Compound  Symmetry  System  Functional  Surface energy γ [J/m²]
Sc3Co2Ge3  Cmcm  (010) facet  DFT-r2SCAN  1.15